First-principles data

Task: estimate the PET-OMAD-S (machine-learned potential) result for monoclinic AlB₃P₄ [Cm].
Answer: VRH shear modulus G 87.57 GPa, polycrystalline Young's modulus (Hill) 214.3 GPa, largest normal-mode wavenumber at the simulation cell's Brillouin-zone center 722.9 1/cm, ΔH_mix relative to BP (P63mc) and AlP (P63mc) 227.4 meV/atom, Poisson's ratio (Hill) 0.224 and theoretical Vickers hardness (Hv, empirical model) 13.22 GPa

Q: What does HSE06 give for trigonal GaAl₂P₂As [P3m1]?
A: The calculated electronic band gap is 2.11 eV.

Task: estimate the mTASK result for tetragonal BeZnTe₂ [P4̄m2].
Answer: calculated minimum direct band gap 3.404 eV

Task: estimate the optB88-vdW result for monoclinic Mg₂ZnN₂ [C2/m].
Answer: me* 0.16 mₑ